DFT results

According to r2SCAN, GePtTi (No. 194) has a volume of 15 Å³ per atom.
According to PET-OMat-S (machine-learned potential), Ag4SbSn (No. 123) has a volume of 21 Å³ per atom.
At the BLYP level, Na2O6SeSi (No. 146) (+0.75% biaxial strain in the (11-20) plane) shows a calculated band gap of 3.0 eV.
At the rVV10 level, Te2Zr (No. 166) shows a volume of 32 Å³ per atom.
At the LDA level, GaNbO6Pb2 (No. 87) shows a calculated smallest direct gap of 2.522 eV.
According to vdW-DF3-opt1, GeO2 (No. 141) (remark: without LO-TO splitting) has a highest zone-center phonon frequency of 788 cm⁻¹. Measurements on GeO2 (rutile, P42/mnm) find a highest zone-centre phonon of 870 cm⁻¹ (single crystal, B2g, Raman).
At the SevenNet-0 (machine-learned potential) level, B4CaMo (No. 191) (remark: without LO-TO splitting) shows a highest zone-center phonon frequency of 706 cm⁻¹.
According to PET-OMat-S (machine-learned potential), HfAuAg2 (I4/mmm) has a bulk modulus of 127 GPa.
According to WC, AsBi3Nb3Ta (No. 25) (+2.4% uniaxial strain along [010]) has a calculated band gap of 0.0 eV.
At the LDA level, MoPV (No. 189) shows a density of states within about 0.2 eV of the Fermi level of 0.802 states/eV per atom.
At the PBEsol level, HIOSr (No. 186) (at 1.5 GPa) (remark: without LO-TO splitting) shows a highest zone-center phonon frequency of 3558 cm⁻¹.
According to r2SCAN, Cl4Cs2RbTl (No. 139) (-1% uniaxial strain along [001]) has an energy relative to the unstrained cell of 0.468 meV/atom and a uniaxial stress, positive in tension of -0.392 GPa.
At the optB88-vdW level, CoSn2 (No. 225) (-0.5% biaxial strain in the (001) plane) shows a density of states within about 0.2 eV of the Fermi level of 0.658 states/eV per atom, a mean Fermi velocity of 4.962 10⁵ m/s, an energy relative to the unstrained cell of 0.435 meV/atom and a mean in-plane stress, positive in tension of -0.751 GPa.
At the PET-OMat-S (machine-learned potential) level, Al6HfY (No. 187) shows a lowest optical phonon at the zone centre (negative if imaginary) of 102.1 cm⁻¹.
According to HSE06, Al3NiPt2 (No. 160) has a calculated band gap of 0.0 eV.
At the HSE06 level, Ag3S2SbTe2 (No. 5) shows a calculated band gap of 0.8 eV.
At the r2SCAN level, PbSSeSn (No. 12) shows a lattice constant a of 14.09 Å, a lattice constant b of 4.240 Å, a lattice constant c of 7.334 Å, a density of 6.726 g/cm³, a mean distance to the nearest neighbour of 2.964 Å and a β of the conventional cell of 99.91 °.
According to HSE06, AlMg2Zn3 (No. 166) (-1.6% biaxial strain in the (0001) plane) (remark: doubtful) has an energy relative to the unstrained cell of 3.382 meV/atom.
According to HISS, Cd4SnSe2Te3 (R3m) (on the lattice of Pb4SnSe2Te3) has a calculated band gap of 0.6 eV.
According to HSE06, AlBGa3P5 (No. 160) (-2.25% uniaxial strain along [11-20]) has a mean transverse strain of 0.499 %.
At the r2SCAN+D3(BJ)-ATM level, ZrWSn2Se3S5 (P1) (remark: doubtful: the cell and its end members may not have kept one structure) shows an energy of mixing from ZrWSn2S8 and ZrWSn2Se8 in the C2/m structure of -7.885 meV/atom.
According to PBEsol+DMFT, As2BaRh (No. 166) has a largest lasting moment of a d shell in the paramagnet of 0.000 μB, a largest instantaneous moment of a d shell of 1.149 μB and a mass enhancement of the quasiparticles of 1.024.
At the AK13 level, InAlAsSb (Pmm2) (-3.6% biaxial strain in the (100) plane) shows a calculated band gap of 1.3 eV.
At the BEEF-vdW level, MoSe4Ta (No. 187) (remark: without LO-TO splitting) shows a highest zone-center phonon frequency of 328 cm⁻¹.
At the HSE06 level, Ba3O7Sr4 (No. 71) (-3.6% uniaxial strain along [001], other dimensions held) shows a calculated band gap of 3.8 eV.
At the PBEsol+D3 level, Se2TeZn3 (No. 156) shows a mean electron effective mass of 0.10 electron masses.
At the rVV10 level, Cl6Cu2Sn (No. 146) (+3% biaxial strain in the (0001) plane) (remark: without LO-TO splitting) shows a highest zone-center phonon frequency of 256 cm⁻¹.
At the HSE06 level, chalcopyrite-type BeP2Si shows a calculated band gap of 1.9 eV.
According to r2SCAN+rVV10, AlO4V (No. 12) (remark: doubtful) has a hole mass (harmonic mean over directions) of 3.169 m_e.
According to LDA, Pt5Rh (No. 189) (remark: doubtful) has a density of states within about 0.2 eV of the Fermi level of 2.007 states/eV per atom.
At the HSE06 level, GaAl2PAs2 (P3m1) (+2.4% biaxial strain in the (0001) plane) shows a volume of 23 Å³ per atom.
At the r2SCAN+SOC level, BPt2 (No. 194) (+2.25% biaxial strain in the (0001) plane) (remark: doubtful) shows an energy relative to the unstrained cell of 12.54 meV/atom.